With r2SCAN, we obtain for V₁₅MgLi₁₂Na₃SiO₄₈ [P1] a magnetization M of 0.00 Bohr magnetons per atom.

Calculations on Na₈O₈H₆ [P-1] with r2SCAN+rVV10 yield a magnetization M of 0.00 Bohr magnetons per atom.

With r2SCAN+rVV10, we obtain for GdO [P63/mmc] a magnetization M of 0.00 Bohr magnetons per atom.

Calculations on YFe11Si [P4/nmm] with r2SCAN yield a magnetization M of 2.21 Bohr magnetons per atom.

Calculations on BiV₄O₂₀As₃ [P-4] with r2SCAN+rVV10 yield a magnetization M of 0.00 Bohr magnetons per atom.

With r2SCAN, we obtain for PbAs2O6 [P63/mcm] a magnetization M of 0.00 Bohr magnetons per atom.

With HSEsol, we obtain for In₂ZnF₆ [Pnma] a magnetization M of 0.00 Bohr magnetons per atom.

Calculations on ZnBa₃₅O₃₆ [P3m1] with r2SCAN0 yield a magnetization M of 0.00 Bohr magnetons per atom.

With r2SCAN+rVV10, we obtain for Sn₂In₃Cu₃Pt₂Hf₅ [P6₃mc] a magnetization M of 0.00 Bohr magnetons per atom.

With r2SCAN, we obtain for SrCaCdF6 [P4/nmm] a magnetization M of 0.00 Bohr magnetons per atom.

Calculations on WV₃Te₂ [C2/m] with PBEsol yield a magnetization M of 0.00 Bohr magnetons per atom.

With r2SCAN, we obtain for Ac4Al3CrO12 [Im-3m] (remark: the magnetic order is undecided) a magnetization M of 0.15 Bohr magnetons per atom.